Computed values

The band of the O-H stretch of hydrogen-bonded OH bonded to two Al and Zn (the lower in wavenumber of 2 such; one mode per cell) at the reacting site after the step O-SiMe3* + ZnEt2 → O-ZnEt* + SiMe3Et (earlier: SiMe3(NMe2) binds at O-H and loses NMe2 as HNMe2) on hydroxylated α-Al2O3(0001) slab bearing 15.3 bridging OH per square nanometer of surface (simulation cell of 1.4 nm²) was studied in r2SCAN+rVV10 (remark: such values missed their lab check in r2SCAN+rVV10; the product may have lower forms; rough for a hydrogen-bonded group), where its anharmonic wavenumber estimated from a Morse potential equals 3302 cm⁻¹.